DFT results

According to r2SCAN, ordered Ge2Sn0.5Si0.5N4 (R3m, no. 160) (-1% (0001) biaxial strain) has a CBM effective mass of 0.38 m₀.
According to PBEsol, a sheet of SnHf2S3Se3 has a CBM effective mass of 0.37 m₀.
At the PBE+D3(BJ) level, magnesium telluride (P6_3mc, no. 186) (at 4.5 GPa) shows a CBM effective mass of 0.18 m₀.
According to PBE, SnPbCs4Se6 (Cm, no. 8) has a CBM effective mass of 0.66 m₀.
According to PBE, ordered Zr0.25Hf0.25Ti0.5O2 (P-1, no. 2) (+1% (001) biaxial strain) has a CBM effective mass of 1.08 m₀.
According to PBE, Zr2O3Se (Pmm2, no. 25) has a CBM effective mass of 0.55 m₀.
At the LDA level, Si2CO6 (C2) (+2.4% uniaxial strain along [010], other dimensions held) shows a CBM effective mass of 0.55 m₀.
At the GFN1-xTB (tight binding) level, ordered W0.5Mo0.5Se2 (P-6m2, no. 187) (+2% biaxial (0001) strain at constant perpendicular cell length) (remark: doubtful: it relaxed to a cell whose proportions differ from the given one's by over 8%) shows a CBM effective mass of 0.94 m₀.
At the PBEsol level, LiBiZr2Se6 (Pmm2) (remark: doubtful) shows a CBM effective mass of 0.58 m₀.
At the PBE level, PdNa2C2 (P-3m1, no. 164) shows a CBM effective mass of 0.23 m₀.
At the PBE level, ordered AlAs0.5Sb0.5 (Cm, no. 8) (Cm configuration, 61% heteroatomic pairs) shows a CBM effective mass of 0.11 m₀.
According to revPBE, ordered Ge0.5Si2.5N4 (Pm, no. 6) (-3% (001) biaxial strain) has a CBM effective mass of 0.75 m₀.